Simulation summary

Formula & Space group & System & Theory & Remark & Result \\
\hline
V_O in amorphous In-Ga-O (In:Ga = 1:1 at. ratio) & - & sample #6, 180 atoms & DD-PBE0 + transition-state theory with r2SCAN prefactors & a learned potential made the glass; not checked against measurements & Arrhenius pre-exponential of the diffusivity as log10(D_0 in cm²/s), q = +2, T = 100–400 °C 0.0 \\
the reaction Ru(CO)4* → Ru(CO)3* + CO* on Ru/Si-terminated CsCl-type RuSi(110) precovered with 14.4 Si per nm² & - & 0.97 nm² cell & optB88-vdW//rev-vdW-DF2 & the same calculation in rev-vdW-DF2 missed its lab check on clean surfaces' barriers & E_TS − E(gas-phase reactant) -1.81 eV \\
Si & - & S_Si–Ga_Si, total magnetic moment 0 μB for q = +1 and 1 μB for q = 0 & HISS & this method missed its lab check & (+/0) level relative to the valence band maximum 1.26 eV; (+/0) level's depth below the conduction band minimum 0.16 eV \\
amorphous SiO₂ surface bearing 1.4 free OH groups per square nanometer & - & etch step (*O)SiF3 + HF(g) + HF(g) → *OH + HF(g) + SiF4(g) (HF breaking the last Si-O back bond, with a second HF as the proton's relay; once the site has reacted with 2 HF), initial coordination shell of the reacting Si: 3 F at 1.56, 1.57 and 1.58 Å plus 1 O at 1.59 Å, scissile bond 1.59 Å, supercell area 1.45 nm² & r2SCAN+rVV10 & not checked against measurements; one patch of a glass that a learned potential made; one site of one small amorphous model; the surface is metastable, as it has a lower form & total adsorption energy of the two co-adsorbed reactants (negative for exothermic adsorption) -1.39 eV; ΣE(isolated products) − ΣE(isolated reactants) -0.03 eV; reaction energy from separated reactants to separated products at the most favorable site found -0.11 eV; energy of reaction from infinitely separated reactants to surface-bound products prior to desorption -1.09 eV; E_des (both gaseous products together) 1.05 eV \\
GaAs & - & Se_As–As_Ga, charge +1, atom: Se with 3 Ga at 2.45 to 2.46 Å and 1 As at 3.02 Å, part of the defect & DFT-r2SCAN & - & net Bader charge on Se in the ground state -0.74 e \\
rutile GeO₂ & - & N_O–As_Ge, charge +1, spin 1/2, about Cs symmetry, nucleus: Ge with 5 O at 1.86 to 1.88 Å and 1 N at 1.97 Å, 1.97 Å from the atom with the most spin & r2SCAN on HSE06 geometries & - & ⁷³Ge quadrupolar coupling constant -10.6 MHz; spin-up minus spin-down electron count in the atom's Voronoi cell -0.009 electrons \\
all-amorphous HfO₂-on-InGa₃Zn₂O₈ stack & - & Ga vacancy with added 3 H (charge +3; spin moment 1 μB; 2.4 Å into the amorphous InGa3Zn2O8 from the interface; nearest its centre are In at 1.2 Å, O at 1.4 Å and H at 2.0 Å) in a stack & PBEsol on HSE06 geometries & atoms' shifts narrowly missed their lab check; one small model of the interface; includes a wider rearrangement of the stack; an unsure alignment; atoms move off their sites & defect-induced initial-state Ga 2p core-level shift for one atom 4.8 Å from the defect center 0.31 eV; defect-induced initial-state O 1s core-level shift for one atom 5.0 Å from the defect center -0.43 eV; defect-induced initial-state O 1s core-level shift for one atom 5.9 Å from the defect center 0.38 eV \\
hydroxylated hexagonal La2O3(0001), with 10.0 OH per nm² & - & band of the La-O stretch of OH bonded to two La and Mo (mixed with the antisymmetric La-O stretch of O bonded to three La and Mo; one mode per cell) at the reacting site after the step O-H* + MoO2Cl2 → O-MoO2Cl* + HCl, 1.2 nm² cell & DFT-PBEsol & one of several forms of this termination; the product may have lower forms & mean length of the bonds involved in the stretch 2.589 Å \\
rutile SnO2 & P42/mnm & Ta on Sn's site next to Zn on Sn's site, in its lowest form at each charge & DD-r2SCAN & the supercell may bias an open shell's anisotropy; not checked against measurements & slope of the defect formation energy versus biaxial strain in the (001) plane (tensile positive) for charge state 0 -40 meV/%; dE_f/dε (uniaxial stress ∥ [100], tensile ε > 0, q = 0) -8 meV/% \\
ferroelectric orthorhombic HfO₂ & - & Sc_Hf–F_O, charge -1, spin 1/2, on the O site with 3 Hf at a mean 2.10 Å, about C1 symmetry, nucleus: Sc with 6 O at 2.11 to 2.36 Å and 1 F at 2.14 Å, part of the defect, 3.89 Å from the atom with the most spin & r2SCAN on HSE06 geometries & transition-metal guests' couplings missed their lab check; this charge is never the stable one; the electron may be partly the host's own & isotropic component of the ⁴⁵Sc hyperfine interaction -2.69 MHz; axial ⁴⁵Sc HFC parameter b (A_∥ = A_iso + 2b) -0.73 MHz \\
amorphous In-Ga-Zn-O (In:Ga:Zn = 4:1:1) & - & O atom (bonded to 3 In and 1 Zn; 3.66 Å from the defect) at an O vacancy (charge 0; the missing O was bonded to 4 In; nearest metals In at 1.8 Å, In at 2.1 Å, In at 2.2 Å, In at 2.8 Å and In at 3.5 Å) & DFT-r2SCAN & not checked against measurements; a learned potential made the glass; includes a lasting rearrangement of the glass; with the core hole its sign may differ & initial-state O 1s core-level binding energy shift relative to the O average in the defect-free film -0.28 eV; initial-state ΔBE(O 1s) vs. the same atom without the defect -0.20 eV \\
F-43m GaP host with zinc incorporated at 3.12% of the gallium lattice positions (7.7×10²⁰ cm⁻³) & - & periodic neutral impurities, r2SCAN lattice of the undoped host, spin-orbit coupling neglected & LAK on r2SCAN geometries & not checked against measurements & zone-folding-corrected Fermi velocity ratio v_F(doped)/v_F(undoped band) 0.98; spectral weight retained by the unfolded band at E_F 93 %; relative Zn weight in the band's Fermi-surface states 3.2 %; projected weight of the undoped band on the atom to be replaced, at the Fermi surface 0.8 % \\
wurtzite AlN with Ca on 16.7% of the cation sites and Si on 16.7% of the cation sites & - & (0001) film at +3% biaxial strain, one quasi-random Al32Ca8Si8N48 cell, uniform polarization reversal through the layered hexagonal structure & r2SCAN+rVV10 & not checked against measurements & ferroelectric switching barrier 312.3 meV per formula unit; energy of the polarization-reversed state with respect to the starting state, for a fixed dopant arrangement -4.9 meV per formula unit; P_s along c (ΔP/2) 114.6 μC/cm² \\
bare Ge(100), with buckled dimers (p(2×2)) & - & C atom (bonded to 3 H and C; one of 2 alike) of intact adsorbed acetone, coverage 0.78 per nm² & HSE06 ΔSCF on r2SCAN+rVV10 geometries & - & C 1s BE (vs. E_vac of the adsorbate-free surface, one-point calibration to experiment) 289.07 eV \\
hydroxylated monoclinic ZrO₂ (001) surface with 7.5 bridging OH/nm², after uptake of 0.9 HF/nm² & - & A = 1.07 nm² per surface cell & RPBE//r2SCAN+rVV10 & - & ΔV_vac relative to the unmodified surface, referenced to the bulk-like potential in the slab interior 0.06 eV \\
4H-SiC & P63mc & Tc on Si's site, 4H polytype, charge 0, spin 1/2, on the quasi-cubic site of Si, about C1 symmetry, nucleus: Si with 4 C at 1.88 to 1.90 Å, 3.04 Å from the atom with the most spin & DFT-HSE06 & the isotropic part lacks core polarization & ²⁹Si A-tensor principal component of least magnitude -17.6 MHz; ²⁹Si principal hyperfine coupling constant (intermediate in magnitude) -18.1 MHz; silicon-29 hyperfine interaction along the principal axis of strongest coupling -23.1 MHz \\